Simulation summary

mercury molybdenum oxide Hg4MoO5 (P2/c, No. 13) by r²SCAN+rVV10 => static k value 14
W2GdO6N (Pa-3, No. 205) by r²SCAN, with HSE06's ε∞ => static k value 7